Calculations on NaCl-type lanthanum monotelluride with SevenNet-l3i5 (machine-learned potential) yield a bulk modulus of 53 GPa. Experiment gives LaTe (Fm-3m) a bulk modulus of 60.6 GPa.

Calculations on PbBi in Pm-3m with DFT (PBEsol) yield a bulk modulus of 51 GPa.

Calculations on Zn4GeSi3Sb8 in P-4 with MACE-MPA-0+D3(BJ) (machine-learned potential) yield a bulk modulus of 58 GPa.

Calculations on PbBi2Ca in P4/mmm (on the lattice of LaBi2Pb) with DFT (PBEsol) yield a bulk modulus of 45 GPa.